Computed values

the gas-phase dissociative ionization e⁻ + Sc(NEtMe)2(OH) → Sc(NEtMe)(OH) + NEtMe⁺ (rearranged) + 2 e⁻ was studied in PBE0-D3(BJ)//ωB97X-D3(BJ) (remark: not checked against measurements), where its thermochemical onset at 0 K equals 8.82 eV.
A C atom (in a molecule with no bond to the surface; bonded to 2 H, O and C) of intact adsorbed SiMe3(OEt) on hydroxylated α-Al2O3(0001), with 15.3 bridging OH per nm² (coverage 0.73 per nm²) was studied in HSE06 ΔSCF on r²SCAN+rVV10 geometries (remark: not checked against measurements), where its core-level C 1s binding-energy shift (relative to C bonded to 2 H, O and C in gaseous SiMe3(OEt)) equals -0.77 eV.